{"formula": "AlInN2", "sg": "Cm", "case": "C on the N site (site 4 of 6), on 1 of 18 sublattice sites", "xc": "revPBE+D3(BJ)", "remark": "doubtful: it includes the strain energy of another functional's geometry", "substitution energy [eV]": 3.84}
{"formula": "Al5As4Sb", "sg": "R3m", "case": "Ge substituting for Al (site 1 of 5), 1 in 20", "xc": "DFT-LDA", "remark": "doubtful: it includes the strain energy of another functional's geometry", "substitution energy [eV]": 1.60}
{"formula": "MgO6Zn5", "sg": "Cm", "case": "Sn on the Zn site (site 1 of 5), on 1 of 15 sublattice sites", "xc": "DFT (PBE)", "remark": "doubtful: it includes the strain energy of another functional's geometry", "substitution energy [eV]": 1.71}
{"formula": "IrO2", "sg": "P42/mnm", "case": "Ta substituting for Ir, 1 in 8", "xc": "BLYP", "remark": "doubtful: it includes the strain energy of another functional's geometry", "substitution energy [eV]": -6.28}
{"formula": "Si4TaTi3", "sg": "Pmmm", "case": "W on the Ta site, on 1 of 4 sublattice sites", "xc": "DFT (PBE)", "substitution energy [eV]": 0.64}
{"formula": "Mo2W", "sg": "I4/mmm", "case": "Ta on the Mo site, on 1 of 18 sublattice sites", "xc": "PET-MAD-S 1.6 (machine-learned potential)", "substitution energy [eV]": -0.34}
{"formula": "Ag5O6Pb2", "sg": "P-31m", "case": "Na on the Ag site (3-fold site), on 1 of 10 sublattice sites", "xc": "PET-MAD-S 1.6 (machine-learned potential)", "substitution energy [eV]": -2.27}
{"formula": "AlGaH6", "sg": "Imma", "case": "Sn on the Al site, on 1 of 4 sublattice sites", "xc": "revPBE", "remark": "doubtful: it includes the strain energy of another functional's geometry", "substitution energy [eV]": 2.29}